Zn₃Te₂Se in P3m1 was studied in r2SCAN+rVV10, where its ρ equals 5.60 g/cc, its energy relative to the most stable decomposition products equals 26 meV/atom and its atomisation energy per atom equals 2.73 eV atom⁻¹.
Within evGW0, NaScO2 in Fd-3m is found to have a computed electronic band gap of 6.89 eV.
lanthanum gadolinium actinium oxide (LaGdAc₂O₆) in C2/m was studied in r2SCAN meta-GGA, where its ρ equals 8.31 g/cc, its energy relative to the most stable decomposition products equals 34 meV/atom and its atomisation energy per atom equals 6.82 eV atom⁻¹.
lanthanum magnesium aluminum sulfide (LaMgAlS₄) in Ama2 was studied in r2SCAN meta-GGA, where its V/N equals 23.0 Å³ per atom.
Th3P4-type Th₃As₄ was studied in r2SCAN meta-GGA, where its V/N equals 25.2 Å³ per atom.
lithium strontium copper selenide (LiSr₂Cu₃Se₄) in Pmn2₁ was studied in r2SCAN+rVV10, where its V/N equals 20.4 Å³ per atom.
TiBiO₃Cl in C2/m was studied in r2SCAN+rVV10, where its V/N equals 15.8 Å³ per atom.
Within r2SCAN+rVV10, aluminum tungsten oxide (Al₂WO₆) in P3̄1m is found to have a ρ of 6.66 g/cc, an energy relative to the most stable decomposition products of 18 meV/atom and an atomisation energy per atom of 6.55 eV atom⁻¹.